According to r2SCAN meta-GGA, rhenium dissolved at low concentration in rhombohedral YHfN2 (R-3m, rhombohedral) has a heat of solution of Re of 2.62 eV, a heat of solution of Re at saturation of 2.62 eV and a change of volume by one atom of Re of -4.4 Å³.

According to r2SCAN meta-GGA, a dilute Re solute in Ti4MoC5 (R-3m) has a heat of solution of Re of 0.35 eV, a heat of solution of Re at saturation of 0.48 eV and a change of volume by one atom of Re of -1.6 Å³.

According to r2SCAN meta-GGA, rhenium dissolved at low concentration in orthorhombic MnFe2Ge3 (Cmmm, orthorhombic) has a heat of solution of Re of 0.28 eV, a heat of solution of Re at saturation of 0.28 eV and a change of volume by one atom of Re of 7.4 Å³.

At the r2SCAN meta-GGA level, rhenium dissolved at low concentration in monoclinic NbB3 (C2/c, monoclinic) shows a heat of solution of Re of 0.28 eV, a heat of solution of Re at saturation of 1.66 eV and a change of volume by one atom of Re of -2.4 Å³.